Task: estimate the DFT (r2SCAN) result for CaCu4As2 (R-3m, no. 166).
Answer: formation energy -0.41 eV per atom

Q: What does DFT (r2SCAN) give for SrBiF6 (Cmme, no. 67)?
A: The formation energy is -2.96 eV per atom.

Task: estimate the DFT (r2SCAN) result for β-magnesium arsenide.
Answer: formation energy -0.76 eV per atom
Measurements on Mg3As2 (cubic, Ia-3) find a formation enthalpy of -421 kJ/mol.

Q: What does DFT (r2SCAN) give for NaAlTiO4 (P-6, no. 174)?
A: The formation energy is -3.00 eV per atom.